Simulation summary

| Compound | System | Theory | Remark | Result |
|---|---|---|---|---|
| Ru(0001) slab with an ordered (2×2) overlayer of O adatoms in threefold hcp positions (¼ monolayer) | Cl atom (bonded to 3 Ru of the surface; one of 2 alike) of reacted GeCl4 (split into Cl2Ge (on O and Ru) and 2 × Cl (on Ru)), coverage 0.99 per nm² | r2SCAN ΔSCF on r2SCAN+rVV10 geometries | not checked against measurements; other products may be lower | BE(Cl 2p3/2) + Φ(adsorbate-free surface) − BE(Cl 2p3/2, Cl bonded to Ge in GeCl4 gas) -2.88 eV; initial-state Cl 2p3/2 chemical shift referenced to Ge-bonded Cl in the free GeCl4 molecule, after adding the surface's pre-adsorption work function 0.34 eV; core-hole screening part of the Cl 2p3/2 CLS relative to Cl bonded to Ge in an isolated GeCl4 molecule, with the pre-adsorption surface work function added to the binding energy -3.22 eV |
| amorphous SiO2 with 4.1 OH groups/nm² | Cl atom (in a molecule with no bond to the surface; bonded to Si; accepting 2 H bonds from O) of intact adsorbed SiMe3Cl, coverage 0.69 per nm² | HSE06 ΔSCF on r2SCAN+rVV10 geometries | not checked against measurements; one small patch, and a learned potential made the glass; the surface is metastable, as it has a lower form | ΔBE(Cl 2p3/2) relative to gas-phase (CH3)3SiCl (Cl bonded to Si) 0.10 eV |